Formula; Space group; System; Functional; Result
In₂GaP₃ (indium gallium phosphide); P3m1; -0.75% biaxial strain parallel to (0001); r2SCAN; strain normal to the (0001) plane 0.402 %
BiO₆SbSr₂; R3̄; -; r2SCAN; computed band gap 2.8 eV